a-HfO2 functionalized with OH at 6.7 groups/nm², O atom (bonded to C, and to Hf of the surface) of intact adsorbed CF3COOH, surface coverage 0.84 nm⁻²
functional: r2SCAN ΔSCF on r2SCAN+rVV10 geometries
remark: its lab check passed, but had no case like this; one small patch, and a learned potential made the glass; at best metastable, as a reacted form is lower; a bond of the surface opens
core-level O 1s binding energy (from the vacuum level of the adsorbate-free surface, calibrated to one measured line): 535.93 eV
core-level O 1s binding-energy shift (relative to the substrate's own line): 1.58 eV
initial-state part of the O 1s shift (relative to the substrate's own line): 0.44 eV
final-state (screening) part of the O 1s shift (relative to the substrate's own line): 1.14 eV

a-InGaZnO4 at a low density of 5.24 g/cm³, Ga atom (bonded to 4 O; 3.09 Å from the defect) at interstitial H (charge +1; as a hydroxyl; nearest metals Ga at 2.4 Å, Zn at 2.7 Å, Zn at 2.9 Å, Zn at 2.9 Å and Ga at 3.1 Å)
functional: HSE06 on r2SCAN geometries
remark: such values missed their lab check; a learned potential made the glass
quadrupole coupling C_Q of ⁷¹Ga: -19.4 MHz

c-Si, Nb_Si center
functional: DD-RSH-CAM
distance from the Nb atom to its nearest neighbour, Si (charge +1): 2.45 Å
displacement of the Nb atom from the lattice site (charge +1): 0.88 Å
distance from the Nb atom to its nearest neighbour, Si (charge 0): 2.44 Å
displacement of the Nb atom from the lattice site (charge 0): 0.69 Å
distance from the Nb atom to its nearest neighbour, Si (charge -1): 2.45 Å
displacement of the Nb atom from the lattice site (charge -1): 0.14 Å

reaction Ru(acac)(CO)2* → Ru(acac)(CO)* + CO* on Ru(0001), acac: acetylacetonate
functional: optB88-vdW//rev-vdW-DF2
remark: this method puts whole depositions too far uphill
reaction energy (each species adsorbed separately): -0.04 eV

amorphous SiO2 with 4.1 OH per 100 Å² of surface, reaction O-H* + Hf(NMe2)4 → O-Hf(NMe2)3* + HNMe2 (Hf(NMe2)4 = tetrakis(dimethylamido)hafnium) at a full inhibitor layer of acetic acid (bound by AcOH + OH* → C2H3O2* + H2O; 3.4 per nm²), less one molecule per cell,, supercell area 1.45 nm², p_gas = 10 Pa
functional: transition-state theory on rev-vdW-DF2//r2SCAN+rVV10
remark: not checked against measurements; from a constrained structure, not a true saddle; one patch of a glass that a learned potential made; the slab has a lower form; with estimated vibrations
log10 of the net rate per site in s⁻¹, ignoring competing reactions (150 °C): 2.3
log10 of the net rate per site in s⁻¹, ignoring competing reactions (250 °C): 0.9
log10 of the net rate per site in s⁻¹, ignoring competing reactions (350 °C): -0.1

wurtzite Al0.75Sc0.25N doped with Zn on 12.5% of cation sites and charge-compensated by vacancies on 4.17% of the N sites, cell and ions relaxed to zero stress, single Al30Sc12Zn6N46 SQS cell
functional: r2SCAN
remark: the same calculation in r2SCAN+rVV10 missed its lab check
electromechanical coupling kt²: 16.3 %

C2H4 on Si/Ti-terminated Ti5Si3(0001)
functional: detailed balance with unit sticking on RPBE//rev-vdW-DF2
remark: the same calculation in rev-vdW-DF2 missed its lab check on binding energies; its magnetic state may differ from rev-vdW-DF2's; the program warned about an electronic state
log10 of the desorption rate constant in s⁻¹ (200 °C): 5.8
log10 of the desorption rate constant in s⁻¹ (300 °C): 7.7
log10 of the desorption rate constant in s⁻¹ (400 °C): 9.1

gas-phase reaction LaCp3(OH2) → LaCp3 + H2O
functional: a collision-limit estimate on ωB97M-V//PBE0-D3(BJ)
remark: not checked against measurements
log10 of an upper bound on the high-pressure rate constant in s⁻¹ (200 °C): 9.8
log10 of an upper bound on the high-pressure rate constant in s⁻¹ (300 °C): 10.8
log10 of an upper bound on the high-pressure rate constant in s⁻¹ (400 °C): 11.5

elementary step cyclo[C(CC)CHCHCHCHCH]* + O* -> cyclo[C(CC)CCHCHCHCH]* + OH* on the Mo(111) surface
functional: harmonic transition-state theory on rev-vdW-DF2
remark: this method missed its lab check on barriers
log10 of the forward rate constant in s⁻¹ (200 °C, per site at unit coverages): 1.4
log10 of the forward rate constant in s⁻¹ (300 °C, per site at unit coverages): 3.5
log10 of the forward rate constant in s⁻¹ (400 °C, per site at unit coverages): 4.9
log10 of the backward rate constant in s⁻¹ (300 °C, per site at unit coverages): 5.7

Si2Zr in Cmcm, P_Si center, 4c Si position, closest atom Si at 2.60 Å
functional: PBEsol
remark: not checked against measurements
formation energy relative to that of P's most stable site (extreme Zr-rich limit, where a native defect costs no energy): 0.09 eV
formation energy relative to that of P's most stable site (extreme Si-rich limit, where a native defect costs no energy): 0.13 eV
formation energy relative to that of P's most stable site (chemical potentials midway between their two extremes): 0.09 eV

breakdown of CH3NH already adsorbed on copper (111) into CH3* and NH*
functional: rev-vdW-DF2
C-N distance in the transition state (breaking bond): 2.09 Å
magnitude of the transition state's imaginary frequency (rigid slab): 414 cm-1
net Bader charge on the adsorbate in the transition state: -0.57 e
zero-point correction to the forward barrier: -0.11 eV

wurtzite GaN in P6_3mc, Ga_N center, charge 0, spin 1, about C3v symmetry, nucleus: Ga with 4 N at 1.93 to 1.96 Å, 4.98 Å from the atom with the most spin, mean of 6 alike
functional: HSE06
remark: the isotropic part lacks core polarization
isotropic ⁶⁹Ga hyperfine coupling a: 23.5 MHz
axial ⁶⁹Ga hyperfine coupling b (A∥ = a + 2b): 1.87 MHz

hydrogenated amorphous silicon carbide (SiC:H) with 42% H (modelled as Si40C44H60), reaction Si-Si + H2O → Si-OH + H-Si of one molecule with one Si-Si bond, at one 2.4 Å bond picked for a low transition state, with the attacked Si bonded to 3 C and 1 Si, and the leaving Si to 3 C and 1 Si at angles of 96°, 101° and 118° to the bond
functional: transition-state theory on r2SCAN+rVV10
remark: not checked against measurements; the glass is a bond-switching model; other bonds change too; no tunnelling or back reaction
log10 of the prefactor in s⁻¹ (including the zero-point term, 900 °C): 11.0

rearranged configuration of F- and NH-bearing amorphous Si3N4, one impact of a neutral 25 eV Ar atom, normally incident, aimed 0.33 Å from H at depth 1.0 Å and 0.78 Å from N at depth 1.8 Å, substrate temperature 0 K, depths relative to the highest substrate atom, negative above it
functional: r2SCAN molecular dynamics
remark: one trajectory, not a mean; a learned potential made the glass
distance from the projectile to its nearest atom (at 37.5 fs): 2.33 Å
distance from the projectile to its nearest atom (at 49.7 fs): 2.66 Å
distance from the projectile to its nearest atom (at 82 fs): 2.34 Å
distance from the projectile to its nearest atom (at 161.3 fs): 2.21 Å
distance from the projectile to its nearest atom (at 227.8 fs): 2.73 Å
distance from the projectile to its nearest atom (at 271.7 fs): 3.60 Å